Calculated properties

Q: What does rev-vdW-DF2 give for an adjacent Hf-on-Mo and O-on-S substitution pair in suspended monolayer 2H-MoS<sub>2</sub> (remark: not checked against measurements)?
A: The binding energy for neutral defects (positive = bound) is 0.59 eV.

Q: What does HSE06 give for Cl on Se's site beside Cl on Se's site across the layer in free-standing monolayer 2H-WSe2 (remark: not checked against measurements)?
A: The binding energy for neutral defects (positive = bound) is 0.47 eV.

Task: estimate the r2SCAN+rVV10 result for vanadium on Mo's site beside O on Te's site in free-standing monolayer 2H-MoTe2 (remark: not checked against measurements).
Answer: binding energy for neutral defects (positive = bound) 0.28 eV

Q: What does r2SCAN give for a lutetium self-interstitial (Lu<sub>i</sub>) in LuSi (Cmcm, orthorhombic) (remark: not checked against measurements; its lowest form is Lu on Si's site plus Si interstitial)?
A: The binding energy for Lu on Si's site and Si interstitial (positive = bound) is 1.40 eV.